Q: What does r²SCAN+rVV10 give for HfS3 [P21/m] (at 300 K)?
A: The cubic anharmonic force as a percentage of the harmonic force at classical thermal displacements is 16, the 4ph percentage of the scattering rate of heat-carrying modes is 9 and the coherence contribution to lattice thermal conductivity in percent is 1.

Q: What does r²SCAN+rVV10 give for ilmenite-type TlSbO3 (for T = 600 K)?
A: The cubic anharmonic force as a percentage of the harmonic force at classical thermal displacements is 20, the 4ph percentage of the scattering rate of heat-carrying modes is 16 and the coherence contribution to lattice thermal conductivity in percent is 14.

Q: What does r2SCAN meta-GGA give for barium iodate [No. 15] (for T = 300 K)?
A: The cubic anharmonic force as a percentage of the harmonic force at classical thermal displacements is 16, the 4ph percentage of the scattering rate of heat-carrying modes is 13 and the coherence contribution to lattice thermal conductivity in percent is 19.

Q: What does r2SCAN meta-GGA give for Y2O2Te [Fddd] (at 600 K)?
A: The cubic anharmonic force as a percentage of the harmonic force at classical thermal displacements is 21, the 4ph percentage of the scattering rate of heat-carrying modes is 11 and the coherence contribution to lattice thermal conductivity in percent is 14.

Q: What does r2SCAN meta-GGA give for Ga5P3Te2S [No. 25] (for T = 300 K)?
A: The cubic anharmonic force as a percentage of the harmonic force at classical thermal displacements is 16, the 4ph percentage of the scattering rate of heat-carrying modes is 10 and the coherence contribution to lattice thermal conductivity in percent is 1.

Q: What does r2SCAN meta-GGA give for yttrium dititanate [No. 12] (for T = 300 K)?
A: The cubic anharmonic force as a percentage of the harmonic force at classical thermal displacements is 15, the 4ph percentage of the scattering rate of heat-carrying modes is 23 and the coherence contribution to lattice thermal conductivity in percent is 13.

Task: estimate the r2SCAN meta-GGA result for BeCN2 [I-4m2] (at 300 K).
Answer: cubic anharmonic force as a percentage of the harmonic force at classical thermal displacements 14, 4ph percentage of the scattering rate of heat-carrying modes 15 and coherence contribution to lattice thermal conductivity in percent 1

Task: estimate the r²SCAN+U result for orthorhombic gadolinium orthochromite (for T = 600 K).
Answer: cubic anharmonic force as a percentage of the harmonic force at classical thermal displacements 19, 4ph percentage of the scattering rate of heat-carrying modes 11 and coherence contribution to lattice thermal conductivity in percent 11

Q: What does r2SCAN meta-GGA give for half-Heusler TmNiSb (for T = 300 K)?
A: The cubic anharmonic force as a percentage of the harmonic force at classical thermal displacements is 14, the 4ph percentage of the scattering rate of heat-carrying modes is 7 and the coherence contribution to lattice thermal conductivity in percent is 1.

Q: What does r2SCAN meta-GGA give for α-osmium tetraphosphide (for T = 300 K)?
A: The cubic anharmonic force as a percentage of the harmonic force at classical thermal displacements is 11, the 4ph percentage of the scattering rate of heat-carrying modes is 2 and the coherence contribution to lattice thermal conductivity in percent is 1.

Task: estimate the r2SCAN meta-GGA result for PbSb2O6-type CaSb2O6 [P-31m] (at 300 K).
Answer: cubic anharmonic force as a percentage of the harmonic force at classical thermal displacements 13, 4ph percentage of the scattering rate of heat-carrying modes 4 and coherence contribution to lattice thermal conductivity in percent 2

Task: estimate the r2SCAN meta-GGA result for Sr2SnSe3F2 [No. 62] (for T = 300 K).
Answer: cubic anharmonic force as a percentage of the harmonic force at classical thermal displacements 20, 4ph percentage of the scattering rate of heat-carrying modes 14 and coherence contribution to lattice thermal conductivity in percent 24

Task: estimate the r2SCAN meta-GGA result for Mg2GeSiN4 [No. 31] (for T = 600 K).
Answer: cubic anharmonic force as a percentage of the harmonic force at classical thermal displacements 18, 4ph percentage of the scattering rate of heat-carrying modes 4 and coherence contribution to lattice thermal conductivity in percent 2

Task: estimate the r²SCAN+U result for CaNiPt3O8 [R-3m] (at 300 K).
Answer: cubic anharmonic force as a percentage of the harmonic force at classical thermal displacements 13, 4ph percentage of the scattering rate of heat-carrying modes 5 and coherence contribution to lattice thermal conductivity in percent 1

Task: estimate the r2SCAN meta-GGA result for Ca2TeO5 [C2/c] (at 600 K).
Answer: cubic anharmonic force as a percentage of the harmonic force at classical thermal displacements 19, 4ph percentage of the scattering rate of heat-carrying modes 12 and coherence contribution to lattice thermal conductivity in percent 25

Q: What does r2SCAN meta-GGA give for VCr2Ga [No. 40] (for T = 300 K)?
A: The cubic anharmonic force as a percentage of the harmonic force at classical thermal displacements is 13, the 4ph percentage of the scattering rate of heat-carrying modes is 8 and the coherence contribution to lattice thermal conductivity in percent is 1.